Crystal & Functional & Remark & Result \\
\hline
gadolinium aluminate (100)/disilicon dinitride oxide (110) heterojunction & r²SCAN+rVV10 with HSE06 band edges & 4f levels left out & band offset VBM(GdAlO3) − VBM(Si2N2O) -1.04 eV; band offset CBM(GdAlO3) − CBM(Si2N2O) -0.858 eV \\
Fm-3m Rb2O(111) on P3221 SiO2(10-10) & r²SCAN+rVV10 with HSE06 band edges & - & band offset VBM(Rb2O) − VBM(SiO2) 4.47 eV; band offset CBM(Rb2O) − CBM(SiO2) -0.652 eV \\